Computed values

Compound & Space group & System & Functional & Minimum optical phonon frequency ω$_{min}$ at the Γ point (imaginary modes negative) [1/cm] \\
\hline
GeSi$_2$ & #164 & uniaxially strained by -2.4% along [1$\bar{1}$00] & DFT-PBEsol & 70.01 \\